HfZrTi2O8 [P-4m2, No. 115] was studied in GGA-PBE (remark: doubtful: the cell and its end members may not have kept one structure), where its energy of mixing ΔE_mix (reference states: HfZr3O8 and HfTi3O8, both in space group P-4m2) equals 27.02 meV/atom.
V_Au^{0} in maldonite (Au2Bi) (24-atom cell, Bi-rich) was studied in r²SCAN (remark: doubtful), where its formation energy E_f equals 0.61 eV.
A (11-20)-oriented surface of Al5N2P2As [R3m, No. 160] (3.6 Å film) was studied in GGA-PBEsol, where its avg. NN distance r_NN equals 2.084 Å, its separation of the film's two opposite outermost atomic planes equals 3.023 Å and its shortest interatomic contact equals 1.802 Å.
Within GGA-PBE, the (110) surface of Ni2AuSn [Fm-3m] (8.8 Å film) is found to have an avg. NN distance r_NN of 2.635 Å, a separation of the film's two opposite outermost atomic planes of 7.172 Å and a shortest interatomic contact of 2.604 Å.